Calculated properties

We ran r2SCAN+D3 on ZrI₂ [Cm] and found that its volumetric mass density is 5.74 g/cc and its formation energy with respect to competing phases is 47 meV per atom.
We ran r²SCAN on Li₄Cr₅O₁₀ [R-3m] and found that its volumetric mass density is 4.29 g/cc, its formation energy with respect to competing phases is 42 meV per atom, its atomisation energy per atom is 5.10 eV per atom and its N(E_F) is 0.24 per eV per atom.
We ran r2SCAN+rVV10 on LaHS [P6₃/mmc] and found that its ΔH_f is -1.88 eV per atom.
When LuY2O4F [C2/m] is calculated with HSE, the ΔH_f is -3.75 eV per atom.